Formula  Method  Remark  Heat of reaction at 298 K (ΔH) [eV]
the reaction W(C6H6)2(g) + 6 (CH3)2NNH2(g) → W(s) + 6 CH3NCH2(g) + 6 HCN(g) + 6 CH4(g)  ωB97M-V with measured sublimation enthalpies  this method missed its lab check  -0.26